{"compound": "orthorhombic B2CoMn3", "space_group": "Fmm2", "method": "r²SCAN", "density [g/cm³]": 7.369, "mean distance to the nearest neighbour [Å]": 2.157, "lattice constant a [Å]": 4.248, "lattice constant b [Å]": 7.184, "lattice constant c [Å]": 7.247, "mean distance from the Co site to its 15 nearest neighbours [Å]": 2.510}
{"compound": "β-nickel monoaluminide", "method": "SCAN", "calculated band gap [eV]": 0.00, "experimental value": "band gap 0 eV (CsCl structure, metallic, no gap)"}
{"compound": "A-type lanthanum(III) oxide", "method": "r²SCAN", "lowest optical phonon at the zone centre (negative if imaginary) [cm⁻¹]": 101.7, "mean lattice thermal conductivity at 300 K [W/(m K)]": 4.121, "lattice thermal conductivity across the c axis at 300 K [W/(m K)]": 4.177, "lattice thermal conductivity along the c axis at 300 K [W/(m K)]": 4.008, "mean lattice thermal conductivity at 300 K with a single isotope of each element [W/(m K)]": 4.122}
{"compound": "tetragonal CTa4", "space_group": "I41/amd", "method": "GGA-PBEsol", "density of states within about 0.2 eV of the Fermi level [states/eV per atom]": 0.517}
{"compound": "tetragonal CuHfIr2", "space_group": "P4/mmm", "method": "HSE", "elastic constant C13 [GPa]": 198.8, "elastic constant C33 [GPa]": 346.9, "elastic constant C44 [GPa]": 134.8, "Poisson's ratio (Hill average)": 0.299, "longitudinal speed of sound in a polycrystal [km/s]": 4.716, "transverse speed of sound in a polycrystal [km/s]": 2.524}
{"compound": "tetragonal ordered Sc0.25In0.25Al0.5N", "space_group": "P-4m2", "system": "ε_biax = +0.8% in the (001) plane", "method": "r²SCAN", "energy relative to the unstrained cell [meV/atom]": 0.876, "mean in-plane stress, positive in tension [GPa]": 1.516}
{"compound": "K6OPo2", "space_group": "P-3m1", "method": "MS-B86bl", "hole mass (harmonic mean over directions) [m_e]": 1.139}
{"compound": "PdRh2Pt", "space_group": "I-4m2", "method": "HSE", "remark": "doubtful: it includes the strain energy of another functional's geometry", "formation energy [eV per atom]": 0.03}